Relaxed structures from a DFT study of N on O's site next to interstitial H in GeO2 (P42/mnm)

They can include metastable forms, forms that only their symmetry keeps from distorting, and reference structures, such as a clean host or a free molecule. Many lattices were held, and may come from another functional. Learned potentials proposed many of the starting structures, and made any amorphous part.

A supercell with the defect (28 Ge, 1 H, 1 N and 55 O atoms, charge +1, net moment 1 μB), relaxed in r2SCAN:
85
Lattice="-4.4116 0 8.6103 -8.8233 -4.4116 0 4.4116 -8.8233 -2.8701" pbc="T T T"
O 0.853 -9.682 -1.45
O -5.245 -12.373 -1.437
Ge -2.211 -11.023 -1.432
O -3.572 -9.698 -1.443
O -0.845 -7.954 -1.446
Ge -2.205 -6.621 -1.434
Ge 2.207 -6.61 -1.438
O 0.837 -5.27 -1.439
O -5.767 -10.165 -0.002
O -1.363 -10.154 -0.006
Ge -4.402 -8.829 0.002
Ge 0 -8.819 -0.028
O -7.457 -7.497 0.013
O -3.046 -7.488 0.004
O 1.364 -7.482 -0.009
O -5.763 -5.761 0.009
O -1.359 -5.753 0.002
Ge -4.403 -4.429 0.006
Ge 0.003 -4.419 0.004
O -3.052 -3.067 0.004
O -1.366 -1.309 -0.017
Ge -8.779 -4.468 0.077
O -5.261 -12.371 1.445
Ge -6.616 -11.029 1.429
Ge -2.215 -11.017 1.432
O -3.559 -9.683 1.44
O -5.251 -7.965 1.436
O -0.83 -7.958 1.433
Ge -6.601 -6.637 1.446
Ge -2.205 -6.611 1.435
O -3.571 -5.273 1.444
O 0.838 -5.292 1.444
O -5.268 -3.538 1.423
O -0.841 -3.538 1.428
Ge -2.208 -2.206 1.436
O -7.96 -5.298 1.487
Ge 0.041 -8.878 2.795
O -7.45 -11.91 2.879
O -5.766 -10.163 2.866
O -1.367 -10.129 2.888
Ge -4.413 -8.821 2.87
O -7.45 -7.507 2.884
O -3.051 -7.482 2.878
O -5.768 -5.754 2.874
O -1.391 -5.73 2.877
Ge -8.825 -4.408 2.894
Ge -4.445 -4.378 2.857
Ge -0.002 -4.405 2.864
O -7.47 -3.064 2.871
O -3.052 -3.076 2.865
O -1.351 -1.346 2.866
Ge -6.548 -11.032 4.304
O -8.022 -9.768 4.303
O -3.569 -9.687 4.303
O -9.658 -7.964 4.303
O -5.252 -7.954 4.305
O -0.779 -7.776 4.305
H -0.154 -7.01 4.305
Ge -6.615 -6.615 4.309
Ge -2.347 -6.524 4.303
O -7.97 -5.276 4.312
O -3.624 -5.237 4.305
O -5.274 -3.518 4.309
Ge -2.192 -2.219 4.297
O -3.551 -0.882 4.253
O -7.453 -11.908 5.73
O -5.771 -10.158 5.74
Ge -8.82 -8.821 5.74
Ge -4.411 -8.819 5.734
O -7.458 -7.496 5.735
O -3.052 -7.478 5.729
O -10.173 -5.761 5.733
O -5.777 -5.745 5.745
O -1.39 -5.73 5.731
Ge -8.813 -4.423 5.742
O -7.464 -3.063 5.741
O -3.05 -3.08 5.73
Ge -4.444 -4.382 5.755
O -9.658 -7.965 7.177
Ge -11 -6.652 7.177
O -7.971 -5.282 7.178
O -9.656 -3.559 7.178
O -5.259 -3.523 7.187
Ge -6.639 -2.208 7.178
N -3.563 -0.875 7.175

A supercell with the defect (28 Ge, 1 H, 1 N and 55 O atoms, charge +1, net moment 1 μB), relaxed in HSE06:
85
Lattice="-4.4116 0 8.6103 -8.8233 -4.4116 0 4.4116 -8.8233 -2.8701" pbc="T T T"
O 0.851 -9.678 -1.451
O -5.243 -12.376 -1.435
Ge -2.212 -11.023 -1.433
O -3.573 -9.694 -1.443
O -0.844 -7.958 -1.446
Ge -2.205 -6.619 -1.434
Ge 2.205 -6.607 -1.438
O 0.834 -5.266 -1.438
O -5.769 -10.168 -0.002
O -1.365 -10.159 -0.006
Ge -4.401 -8.83 0.003
Ge 0 -8.819 -0.03
O -7.455 -7.493 0.013
O -3.045 -7.483 0.004
O 1.366 -7.477 -0.01
O -5.765 -5.763 0.009
O -1.362 -5.756 0.003
Ge -4.403 -4.428 0.006
Ge 0.003 -4.417 0.005
O -3.05 -3.061 0.003
O -1.364 -1.313 -0.016
Ge -8.78 -4.468 0.082
O -5.258 -12.374 1.445
Ge -6.617 -11.03 1.428
Ge -2.215 -11.018 1.432
O -3.561 -9.68 1.44
O -5.249 -7.969 1.437
O -0.829 -7.962 1.432
Ge -6.6 -6.638 1.446
Ge -2.205 -6.61 1.435
O -3.574 -5.269 1.444
O 0.836 -5.288 1.443
O -5.266 -3.541 1.424
O -0.84 -3.541 1.429
Ge -2.208 -2.205 1.436
O -7.963 -5.295 1.488
Ge 0.04 -8.878 2.789
O -7.449 -11.908 2.877
O -5.769 -10.167 2.866
O -1.366 -10.134 2.886
Ge -4.412 -8.82 2.87
O -7.449 -7.502 2.883
O -3.051 -7.475 2.878
O -5.77 -5.757 2.875
O -1.393 -5.734 2.877
Ge -8.825 -4.408 2.896
Ge -4.445 -4.378 2.857
Ge -0.001 -4.404 2.863
O -7.468 -3.061 2.871
O -3.05 -3.073 2.865
O -1.354 -1.35 2.866
Ge -6.547 -11.033 4.304
O -8.022 -9.763 4.303
O -3.569 -9.683 4.303
O -9.656 -7.968 4.303
O -5.251 -7.958 4.305
O -0.779 -7.779 4.304
H -0.156 -7.017 4.303
Ge -6.616 -6.615 4.309
Ge -2.35 -6.52 4.303
O -7.972 -5.272 4.313
O -3.625 -5.234 4.305
O -5.273 -3.522 4.309
Ge -2.192 -2.221 4.297
O -3.553 -0.879 4.252
O -7.453 -11.905 5.731
O -5.772 -10.163 5.739
Ge -8.818 -8.822 5.739
Ge -4.412 -8.82 5.733
O -7.458 -7.492 5.736
O -3.052 -7.472 5.729
O -10.175 -5.765 5.733
O -5.779 -5.749 5.745
O -1.392 -5.733 5.732
Ge -8.814 -4.424 5.742
O -7.462 -3.058 5.741
O -3.05 -3.075 5.731
Ge -4.444 -4.381 5.756
O -9.656 -7.968 7.177
Ge -10.996 -6.654 7.177
O -7.974 -5.277 7.178
O -9.656 -3.561 7.178
O -5.258 -3.526 7.187
Ge -6.638 -2.207 7.177
N -3.566 -0.871 7.175

A supercell with the defect (28 Ge, 1 H, 1 N and 55 O atoms, charge +1, net moment 1 μB), relaxed in PBEsol:
85
Lattice="-4.4116 0 8.6103 -8.8233 -4.4116 0 4.4116 -8.8233 -2.8701" pbc="T T T"
O -5.236 -12.366 -1.441
Ge -2.21 -11.022 -1.432
O -3.581 -9.703 -1.443
O 0.846 -9.688 -1.449
O -0.837 -7.947 -1.445
Ge -2.206 -6.623 -1.434
Ge 2.208 -6.611 -1.439
O 0.829 -5.277 -1.439
O -5.773 -10.159 -0.002
O -1.37 -10.147 -0.005
Ge -4.404 -8.827 0.002
Ge 0 -8.817 -0.024
O -7.454 -7.501 0.013
O -3.039 -7.495 0.004
O 1.372 -7.487 -0.01
O -5.772 -5.752 0.01
O -1.366 -5.749 0.003
Ge -4.4 -4.428 0.007
Ge 0 -4.42 0.003
O -3.044 -3.073 0.004
O -1.375 -1.299 -0.019
Ge -8.773 -4.467 0.066
O -5.252 -12.364 1.444
Ge -6.614 -11.029 1.428
Ge -2.215 -11.017 1.432
O -3.568 -9.689 1.44
O -5.245 -7.958 1.436
O -0.821 -7.952 1.438
Ge -6.603 -6.636 1.447
Ge -2.203 -6.615 1.436
O -3.579 -5.283 1.445
O 0.831 -5.298 1.443
O -5.26 -3.53 1.423
O -0.834 -3.53 1.428
Ge -2.207 -2.204 1.435
O -7.968 -5.305 1.485
Ge 0.046 -8.878 2.805
O -7.438 -11.914 2.878
O -5.774 -10.153 2.866
O -1.378 -10.121 2.889
Ge -4.411 -8.819 2.871
O -7.443 -7.517 2.886
O -3.041 -7.492 2.879
O -5.776 -5.748 2.875
O -1.401 -5.721 2.875
Ge -8.825 -4.406 2.89
Ge -4.445 -4.379 2.857
Ge -0.004 -4.405 2.862
O -7.462 -3.07 2.871
O -3.044 -3.083 2.864
O -1.358 -1.34 2.866
Ge -6.54 -11.034 4.304
O -8.048 -9.798 4.303
O -3.579 -9.696 4.303
O -9.651 -7.958 4.303
O -5.244 -7.946 4.305
O -0.759 -7.753 4.304
H -0.128 -6.959 4.303
Ge -6.616 -6.615 4.309
Ge -2.344 -6.527 4.303
O -7.978 -5.283 4.31
O -3.632 -5.245 4.305
O -5.267 -3.512 4.309
Ge -2.195 -2.218 4.295
O -3.559 -0.888 4.255
O -7.441 -11.911 5.731
O -5.779 -10.147 5.741
Ge -8.824 -8.821 5.742
Ge -4.41 -8.819 5.735
O -7.452 -7.507 5.734
O -3.042 -7.487 5.728
O -10.18 -5.755 5.732
O -5.786 -5.741 5.745
O -1.402 -5.72 5.733
Ge -8.812 -4.424 5.74
O -7.456 -3.07 5.739
O -3.047 -3.083 5.729
Ge -4.445 -4.384 5.756
O -9.656 -7.954 7.178
Ge -11.011 -6.641 7.177
O -7.978 -5.29 7.177
O -9.643 -3.551 7.178
O -5.255 -3.52 7.187
Ge -6.637 -2.209 7.177
N -3.567 -0.879 7.175

A supercell with the defect (28 Ge, 1 H, 1 N and 55 O atoms, charge +1, net moment 1 μB), relaxed in RPBE:
85
Lattice="-4.4116 0 8.6103 -8.8233 -4.4116 0 4.4116 -8.8233 -2.8701" pbc="T T T"
O -5.232 -12.357 -1.441
Ge -2.211 -11.022 -1.432
O -3.585 -9.712 -1.443
O 0.843 -9.696 -1.449
O -0.833 -7.937 -1.445
Ge -2.206 -6.622 -1.434
Ge 2.209 -6.61 -1.439
O 0.827 -5.285 -1.44
O -5.776 -10.15 -0.002
O -1.374 -10.138 -0.005
Ge -4.403 -8.828 0.002
Ge 0 -8.816 -0.025
O -7.449 -7.509 0.013
O -3.034 -7.503 0.004
O 1.376 -7.495 -0.01
O -5.776 -5.743 0.009
O -1.37 -5.739 0.003
Ge -4.4 -4.428 0.007
Ge 0.002 -4.42 0.003
O -3.041 -3.081 0.005
O -1.378 -1.29 -0.02
Ge -8.772 -4.469 0.068
O -5.249 -12.355 1.445
Ge -6.615 -11.029 1.428
Ge -2.214 -11.015 1.433
O -3.571 -9.697 1.44
O -5.239 -7.948 1.436
O -0.817 -7.943 1.438
Ge -6.602 -6.636 1.447
Ge -2.202 -6.614 1.436
O -3.582 -5.291 1.445
O 0.828 -5.307 1.443
O -5.256 -3.522 1.422
O -0.829 -3.521 1.428
Ge -2.206 -2.203 1.436
O -7.971 -5.313 1.486
Ge 0.047 -8.88 2.803
O -7.436 -11.923 2.878
O -5.779 -10.144 2.865
O -1.381 -10.111 2.89
Ge -4.411 -8.819 2.871
O -7.438 -7.524 2.885
O -3.034 -7.501 2.879
O -5.779 -5.739 2.874
O -1.403 -5.713 2.876
Ge -8.826 -4.405 2.891
Ge -4.445 -4.377 2.857
Ge -0.003 -4.404 2.863
O -7.459 -3.077 2.871
O -3.04 -3.092 2.864
O -1.361 -1.331 2.866
Ge -6.542 -11.031 4.304
O -8.041 -9.794 4.303
O -3.583 -9.704 4.303
O -9.646 -7.948 4.303
O -5.239 -7.936 4.305
O -0.763 -7.756 4.304
H -0.135 -6.979 4.303
Ge -6.615 -6.614 4.309
Ge -2.346 -6.526 4.303
O -7.982 -5.291 4.311
O -3.637 -5.252 4.305
O -5.262 -3.502 4.309
Ge -2.193 -2.219 4.296
O -3.562 -0.897 4.253
O -7.439 -11.92 5.73
O -5.784 -10.138 5.741
Ge -8.822 -8.821 5.741
Ge -4.41 -8.819 5.735
O -7.447 -7.514 5.734
O -3.035 -7.497 5.728
O -10.185 -5.745 5.733
O -5.789 -5.731 5.746
O -1.403 -5.712 5.732
Ge -8.812 -4.423 5.741
O -7.452 -3.078 5.74
O -3.043 -3.091 5.73
Ge -4.445 -4.382 5.756
O -9.65 -7.946 7.178
Ge -11.008 -6.644 7.177
O -7.982 -5.298 7.178
O -9.641 -3.543 7.178
O -5.249 -3.508 7.188
Ge -6.638 -2.209 7.177
N -3.57 -0.887 7.175
